Simulation summary

* (010) orthorhombic Mg2BiN surface (Cmcm): r²SCAN WF 4.68 eV
* (013) orthorhombic LaNi5Ge2 surface (Immm), spin-paired calculation: r²SCAN WF 3.94 eV